Calculated properties

crystal & symmetry & system & theory & remark & result \\
\hline
Ta3Al2C2 & R-3m & - & r2SCAN & - & rigidity modulus 112 GPa; Young's modulus 281 GPa \\
LiNbSiO5 & P21/c & - & r2SCAN & - & volume per atom 12.1 Å³ per atom \\
ScHf3N4Te2 & P-3m1 & - & r2SCAN & - & ΔHf -1.64 eV/atom \\
Hg2ScIn3Sn2S12 & C2/m & - & r2SCAN+rVV10 & - & calculated bandgap energy 1.07 eV \\
Ca2CuAlAs2Se & P2/m & - & r2SCAN & - & ΔHf -1.22 eV/atom \\
RbZnHTe & P2_1/m & - & an optimally tuned hybrid (PBE-based, with a spin-orbit correction) & - & calculated energy difference ΔEg between the smallest direct and fundamental band gaps using the optimally tuned (OT) hybrid 0.00 eV \\
CeTh7O16 & Fm-3m & (111) surface & r2SCAN & with the H2O split & H2O adsorption energy -0.81 eV \\
scheelite-type gadolinium(III) arsenate & - & - & r2SCAN & - & net spin moment 0.00 μB/atom \\
CaHf15C8N8 & Pm & - & LDA & - & bulk elastic modulus 268 GPa \\
(0001) Ti4Au2SiC2 surface & P6_3/mmc & - & PBEsol & - & E_surf 0.95 J/m² \\
HoRh2P2 & P4/nmm & interstitial H & r2SCAN & 4f moments left out & binding energy of a single interstitial H atom -0.74 eV; ΔV on adding one H atom 2.5 Å^3; change in total magnetic moment of the cell on adding one H atom 0.00 Bohr magnetons \\
TlMg7Zn6Te7Se7 & R3 & - & r2SCAN & - & density 4.60 g cm⁻³; signed distance to the hull of all other phases (positive above) 67 meV/atom; cohesion energy 2.95 eV/atom \\